Calculated properties

aqueous-phase [AsO(C6H4O2)]− (trigonal pyramidal, singlet, ligand bound by 2 phenolic O; ligand, in any protonation state: catecholate) was studied in ωB97M-V/SMD//B3LYP-D4 with no outer waters, where its bond order (Wiberg) between As and the ligand phenolic O equals 0.60 and its arsenic–oxo Wiberg bond order (WBO) equals 1.23.